First-principles data

amorphous InGaZnO4, In atom (with a share of the trapped electrons; neighbours O at 2.20, 2.25, 2.41 and 2.44 Å; nearest metal Zn at 2.67 Å; 2.06 Å from the defect) at an O vacancy holding one H (charge -1; as H on metal; the missing O was bonded to 2 In, 1 Ga and 1 Zn; nearest metals In at 2.1 Å, Ga at 2.1 Å, Zn at 2.2 Å, In at 2.3 Å and Zn at 3.3 Å) by LAK ΔSCF on r2SCAN geometries (remark: not checked against measurements; a learned potential made the glass; it may ionize in a larger cell; metals trap two of the electrons, and in HSE06 such forms are almost never as stable as charge +1; without the cell's charged background, about 0.2 eV higher per unit of positive charge) -> In 3d BE shift vs. mean In BE of the defect-free film -0.57 eV